Calculated properties

Compound, Case, Method, Remark, Free-surface segregation energy from an interstitial site in bulk NiAl (negative if bound) (solute on the graphene fracture surface) [eV]
F in an interstitial site at the bilayer-graphene/NiAl(110) coincidence interface, "one solute atom per 1.04 nm², matched at 9:20 surface cells, rotated by 30°, graphene strained by 0.8% and -1.2%", r2SCAN+rVV10, "not checked against measurements; an idealized interface, with no sites tried inside the graphene", -0.75